According to MS2, CdZnSr2O2Te2 in No. 8 (remark: doubtful: it includes the strain energy of another functional's geometry) has a ΔH_mix relative to SrZnOTe (Cmc21) and SrCdOTe (Cmc21) of -5.600 meV per atom.